Calculated properties

compound	space group	system	functional	remark	η_PV (638 nm laser illumination) [%]	Voc (638 nm laser) [V]	short-circuit current density J_sc normalized to laser irradiance at 638 nm [mA/W]	fill factor (FF) under a 638 nm laser [%]
Sr₄PbTe₅	I4/m	light: 638, lifetime: 1, gap: HSE06, bands: semilocal, shift: -0.12	a photovoltaic cell's simulation (drift-diffusion from r2SCAN+rVV10 and HSE06, with an input set by hand)	with an input set by hand	54.0	1.23	513	85